When an isolated slab with 6 metal-atom layers built from bulk ferroelectric Pca21 Hf0.5Zr0.5O2 in the (001) orientation (polar axis c, Hf and Zr in alternate planes, 1×2 cell, with 2 × (OH⁻ added on the positive face and H⁺ added on the negative face), doped with 1 Sr for Hf and 1 O vacancy per 53 Å² cell, dopants in the outermost cation layer at the polarization's positive face) is calculated with r2SCAN+rVV10 (remark: this method missed its lab check; includes a lasting rearrangement of the host; the doped film is only metastable with the dopants in the middle), the segregation energy from the film's middle (negative if favorable) is -1.375 eV per Sr.

We ran r2SCAN+rVV10 on an isolated slab with 6 metal-atom layers built from bulk ferroelectric Pca21 ZrO2 in the (001) orientation (c-axis polarization, 1×2 cell (53 Å²) containing 1 O vacancy and 1 Sr in place of Zr, the dopants in the outermost cation plane on the P+ side, with 2 OH⁻ adsorbed on P+ and 2 H⁺ on P−) (remark: this method missed its lab check) and found that its segregation energy from the film's middle (negative if favorable) is -1.376 eV per Sr.